## tetragonal AgInGeS4 (space group No. 82), Se_S center, 1 out of 20
HSE06 hybrid DFT results
theoretical largest gap near EF: 2.640 eV
theoretical E_LUMO − E_HOMO: 2.640 eV

## La6Ag2Zn (space group P-3m1), (10-10) surface, 14.1 Å film
r2SCAN meta-GGA results
E_vac − EF: 2.76 eV

## cubic Nb3Mo5 (space group No. 229)
v2-sregTM results
density of electronic states g(E) within roughly 0.4 eV on either side of the Fermi level: 0.575 states/eV per atom

## trigonal SrCa2O3(10-10) (space group No. 164), slab thickness = 9.0 Å
MACE-MPA-0+D3(BJ) (machine-learned potential) results
E_surf: 2.15 J m-2